We ran PET-OMAD-S (machine-learned potential) on Ge3Si2 (R3m) (-2.4% biaxial strain in the (0001) plane, other dimensions held) and found that its energy relative to the unstrained cell is 14.99 meV/atom and its mean in-plane stress, positive in tension is -4.928 GPa.
When hexagonal Y₂O₃ (P3̄m1) (+3% shear deformation between [112̄0] and [0001]) is calculated with SevenNet-l3i5 (machine-learned potential), the energy relative to the unstrained cell is 2.817 meV/atom and the shear stress is 2.160 GPa.
We ran PBEsol on a two-dimensional crystal of ordered Sb₂S₁.₅Se₀.₅Te (uniaxial strain of +2.4% in the sheet plane, transverse to the shortest primitive vector) and found that its energy relative to the unstrained cell is 2.909 meV/atom and its uniaxial stress, positive in tension is 1.359 N/m.
When orthorhombic SnF₂ (uniaxially strained by -2% along [100]) is calculated with rev-vdW-DF2, the energy relative to the unstrained cell is 0.602 meV/atom and the uniaxial stress, positive in tension is -0.242 GPa.
When CaPbHfTiO₆ (I4̄) (+1% (110) biaxial strain) is calculated with PBE, the energy relative to the unstrained cell is 2.220 meV/atom and the mean in-plane stress, positive in tension is 2.780 GPa.
When BeO (P42/mnm) (+2% biaxial strain in the (001) plane) is calculated with PET-OMat-S (machine-learned potential), the energy relative to the unstrained cell is 7.632 meV/atom and the mean in-plane stress, positive in tension is 8.309 GPa.
When indium gallium oxide (InGaO₃) (Cm) (uniaxially strained by -2% along [010]) is calculated with PET-MAD-S 1.6 (machine-learned potential), the energy relative to the unstrained cell is 3.615 meV/atom and the uniaxial stress, positive in tension is -4.859 GPa.
We ran CHGNet 0.3.0 (machine-learned potential) on intermetallic LaNi₄Cu (P6̄m2) (uniaxially strained by +1.5% along [0001]) and found that its energy relative to the unstrained cell is 1.188 meV/atom and its uniaxial stress, positive in tension is 1.654 GPa.
We ran PBE on Cs4HFBr2 (Cmmm) (-3.6% biaxial strain in the (010) plane, other dimensions held) and found that its energy relative to the unstrained cell is 10.62 meV/atom and its mean in-plane stress, positive in tension is -1.305 GPa.
We ran PBEsol on a two-dimensional crystal of Sb₂Se₃ (uniaxially strained by +2% along a shortest lattice vector) and found that its energy relative to the unstrained cell is 2.188 meV/atom and its uniaxial stress, positive in tension is 0.918 N/m.
We ran PET-OMAD-S (machine-learned potential) on Hf₄C₃N (Cmmm) (uniaxially strained by +3% along [100]) and found that its energy relative to the unstrained cell is 12.37 meV/atom and its uniaxial stress, positive in tension is 11.03 GPa.
We ran Stillinger-Weber (force field) on Hg₆SeS₂Te₃ (P31m) (-1.5% (101̄0) biaxial strain) and found that its energy relative to the unstrained cell is 2.936 meV/atom and its mean in-plane stress, positive in tension is -1.069 GPa.
We ran r²SCAN on scandium indium aluminum nitride (Sc₄InAlN₆) (C2/m) (uniaxially strained by -1% along [001]) and found that its energy relative to the unstrained cell is 1.369 meV/atom and its uniaxial stress, positive in tension is -3.973 GPa.
When Li₆SiWTe₈ (P4̄2m) (-1.6% (001) biaxial strain) is calculated with PBE, the energy relative to the unstrained cell is 1.053 meV/atom and the mean in-plane stress, positive in tension is -0.295 GPa.
We ran PBE on TiRuV₄W₂O₂₀ (Pm) (uniaxially strained by +1.2% along [001]) and found that its energy relative to the unstrained cell is 0.684 meV/atom and its uniaxial stress, positive in tension is 1.171 GPa.
We ran LDA on ScGeSe₂I (I4̄m2) (-1.6% (001) biaxial strain) and found that its energy relative to the unstrained cell is 3.269 meV/atom and its mean in-plane stress, positive in tension is -1.174 GPa.
We ran r²SCAN on barium lead tin oxide (BaPbSn₂O₆) (P4/mmm) (uniaxially strained by +1.6% along [110]) and found that its energy relative to the unstrained cell is 2.489 meV/atom and its uniaxial stress, positive in tension is 3.799 GPa.
When alpha-quartz SiO₂ (P3₂21) (-1% (0001) biaxial strain) is calculated with PET-OMat-S (machine-learned potential), the energy relative to the unstrained cell is 0.822 meV/atom and the mean in-plane stress, positive in tension is -0.992 GPa.
When ordered Sn₀.₂₅Si₁.₂₅Ge₀.₅C (Cm) (+2.25% (010) biaxial strain) is calculated with SevenNet-l3i5 (machine-learned potential), the energy relative to the unstrained cell is 10.66 meV/atom and the mean in-plane stress, positive in tension is 5.130 GPa.
We ran PET-OMat-S (machine-learned potential) on Al4ZrC4 (P-3m1) (+4.5% shear strain between [11-20] and [0001]) and found that its energy relative to the unstrained cell is 9.020 meV/atom and its shear stress is 5.330 GPa.
When Sc2GeSiO7 (Cm) (-3% biaxial strain in the (001) plane) is calculated with rigid-ion Morse (force field), the energy relative to the unstrained cell is 15.24 meV/atom and the mean in-plane stress, positive in tension is -6.966 GPa.
When ordered Si₀.₅Ge₀.₅ (Ama2) (uniaxially strained by +0.8% along [100]) is calculated with PET-MAD-S 1.6 (machine-learned potential), the energy relative to the unstrained cell is 0.518 meV/atom and the uniaxial stress, positive in tension is 0.967 GPa.
When gallium phosphide (GaP) (R3̄m) (-0.5% (112̄0) biaxial strain) is calculated with r²SCAN, the energy relative to the unstrained cell is 0.613 meV/atom and the mean in-plane stress, positive in tension is -0.974 GPa.
We ran PBE+D3(BJ) on tungsten molybdenum rhenium sulfide (WMo₂ReS₈) (Imm2) (+2.4% (010) biaxial strain) and found that its energy relative to the unstrained cell is 13.02 meV/atom and its mean in-plane stress, positive in tension is 4.915 GPa.
When ordered Mg₀.₄Zn₀.₆O (C2/m) (+1.5% shear deformation between [010] and [100]) is calculated with rigid-ion Morse (force field), the energy relative to the unstrained cell is 0.751 meV/atom and the shear stress is 1.736 GPa.
We ran CHGNet 0.3.0 (machine-learned potential) on manganese ruthenium oxide (MnRuO₃) (R3c) (+2% (0001) biaxial strain) and found that its energy relative to the unstrained cell is 2.609 meV/atom and its mean in-plane stress, positive in tension is 2.140 GPa.
When intermetallic PdNi₂ (Immm) (+2% (010) biaxial strain) is calculated with SevenNet-l3i5 (machine-learned potential), the energy relative to the unstrained cell is 3.120 meV/atom and the mean in-plane stress, positive in tension is 1.870 GPa.
When InNbO2S2 (P21) (+1.6% biaxial strain in the (001) plane) is calculated with PBEsol, the energy relative to the unstrained cell is 3.689 meV/atom and the mean in-plane stress, positive in tension is 2.517 GPa.
We ran PET-MAD-S 1.6 (machine-learned potential) on ordered Zr₀.₇₅Ti₀.₂₅PtSi (Pm) (ε_biax = +2% in the (001) plane, all other strains zero) and found that its energy relative to the unstrained cell is 14.85 meV/atom and its mean in-plane stress, positive in tension is 7.166 GPa.
We ran rigid-ion Morse (force field) on alpha-LiAlO₂ (-1% (0001) biaxial strain) and found that its energy relative to the unstrained cell is 2.661 meV/atom and its mean in-plane stress, positive in tension is -5.460 GPa.
When chromium telluride (Cr₅Te₈) (P3̄m1) (+1% (0001) biaxial strain) is calculated with PET-OMat-S (machine-learned potential), the energy relative to the unstrained cell is 1.144 meV/atom and the mean in-plane stress, positive in tension is 0.711 GPa.
We ran PBE on tin cadmium selenide (SnCdSe₂) (P4/mmm) (uniaxially strained by +2.4% along [001]) and found that its energy relative to the unstrained cell is 4.166 meV/atom and its uniaxial stress, positive in tension is 2.065 GPa.